InGaMgO4 (space group R3m); revTPSS (remark: doubtful); m$_{h}$* (harmonic average over directions) 2.770 m0
orthorhombic PbMn$_{2}$N$_{3}$ (space group No. 63); r²SCAN; electronic density of states near the Fermi level (within about 0.4 eV) 0.551 states/eV per atom
hexagonal Hf$_{4}$MgN$_{2}$O (space group No. 187); SevenNet-0 (machine-learned potential); lowest zone-center optical phonon frequency (negative if imaginary) -191.2 1/cm
FeSi-type RuGe, +1.5% [001] uniaxial strain; r²SCAN+rVV10; photon energy at which the absorption coefficient reaches 10 μm⁻¹ 0.781 eV; reflectivity R(λ = 589 nm) 53.65 %; index of refraction at 589 nm 5.084; optical extinction coefficient at a wavelength of 589 nm 2.618; index of refraction at 193 nm 2.569; optical extinction coefficient at a wavelength of 193 nm 2.613
triclinic MnPbF$_{6}$ (space group No. 2), in the MnSnF$_{6}$ lattice; HSEsol; calculated bandgap 4.11 eV
rhombohedral Hf$_{2}$TiSe$_{6}$ (space group No. 148); rev-vdW-DF2; electronic density of states near the Fermi level (within about 0.2 eV) 0.144 states/eV per atom
monoclinic Ta$_{2}$Hf$_{3}$CrN$_{6}$ (space group No. 12); BEEF-vdW; electronic density of states near the Fermi level (within about 0.4 eV) 0.393 states/eV per atom
trigonal GaSnO$_{3}$ (space group No. 162), in the AlSnO$_{3}$ lattice; r²SCAN+D3(BJ); m$_{h}$* (harmonic average over directions) 0.818 m0
hexagonal UReB$_{3}$ (space group No. 194), +3.6% equibiaxial strain in (0001); HSE; calculated bandgap 0.00 eV
hexagonal La$_{6}$CuAuAl$_{6}$Si$_{4}$ (space group No. 189), +3% equibiaxial strain in (0001); SevenNet-0 (machine-learned potential); strain energy 7.018 meV atom⁻¹; mean biaxial stress (tension positive) 1.705 GPa
cubic Ca$_{6}$HfS$_{8}$ (space group No. 225); SCAN; m$_{h}$* (harmonic average over directions) 0.688 m0
tetragonal PdPb$_{3}$P$_{4}$ (space group No. 121); optB86b-vdW; electronic density of states near the Fermi level (within about 0.2 eV) 0.268 states/eV per atom
tetragonal Pd$_{2}$AuIn (space group No. 123); HSE; electronic density of states near the Fermi level (within about 0.2 eV) 0.143 states/eV per atom; arithmetic mean of the Voigt and Reuss shear moduli 56.02 GPa; aggregate Young's modulus Y (VRH) 149.1 GPa; single-crystal elastic constant C11 201.3 GPa; single-crystal elastic constant C12 110.2 GPa; single-crystal elastic constant C13 125.7 GPa
monoclinic MnBPb (space group No. 11), spiral magnetic structure, 90° turn angle; DFT-LDA; magnetization M 0.00 μ_B/atom
AuCu3Sn4 (space group C2/m), -1.6% biaxial strain in the (100) plane; r²SCAN; electronic density of states near the Fermi level (within about 0.2 eV) 0.303 states/eV per atom; strain energy 5.888 meV atom⁻¹; mean biaxial stress (tension positive) -2.880 GPa
ZrSnPtSe3Te3 (space group Cm), +2.4% biaxial strain in the (100) plane; r²SCAN+D3(BJ); distance from Pt to its farthest first-shell neighbor 2.685 Å; out-of-plane strain ε$_{⊥}$ for the (100) orientation -3.062 %